When the mean spectrum of 8 random O atoms in amorphous In-Ga-Zn oxide (In:Ga:Zn = 4:1:1) (defect-free, quenched sample 3, 1 eV broadening, energy scale calibrated to ZnO's measured peak) is calculated with r2SCAN with a full core hole (remark: such values missed their lab check; a learned potential made the glass), the photon energy at which the O K-edge absorption cross section first reaches 0.25 Mb is 531.70 eV, the O K-edge XAS intensity-weighted average energy (IWAE, 528–548 eV) is 538.29 eV, the photon energy of the 1st of 2 absorption maxima at the oxygen K edge is 533.7 eV and the O K-edge absorption peak energy (2nd of 2 peaks) is 537.4 eV.
We ran DFT (r2SCAN) on Si on Al sites at the (211) twin boundary in θ-CuAl2 (most favorable segregation site, 1 solute per 0.74 nm²) and found that its shortest Si-Cu distance from the solute is 2.40 Å, its shortest Si-Al distance from the solute is 2.63 Å, its QTAIM charge of the Si solute is -1.14 e and its Voronoi volume of the Si solute is 14.8 Å^3.
When O at a subsurface interstitial site of Al-terminated Al3Ta(110) (weakest-bound of 3 O_ads per cell (4.3 nm⁻²) taken to its lowest-energy site with depth between 2.15 and 5 Å, the rest remaining O_ads) is calculated with BEEF-vdW on rescaled rev-vdW-DF2 geometries (remark: the same calculation in rev-vdW-DF2 missed its lab check on pure metals), the relative energy (on-surface oxygen taken as zero) is 2.75 eV.
We ran rev-vdW-DF2//r2SCAN+rVV10 on the reaction O-H* + RuO4 → O-RuO3(OH)* at a full inhibitor layer of butanoic acid (bound by nPrCOOH + OH* → C4H7O2* + H2O; 3.4 per nm²) on a-SiO2 with a surface OH coverage of 4.1 per nm² (slab cell with a surface area of 1.45 nm²) (remark: not checked against measurements; one patch of a glass that a learned potential made; the slab has a lower form) and found that its energy of the adsorbed products relative to the separated reactants is 1.52 eV.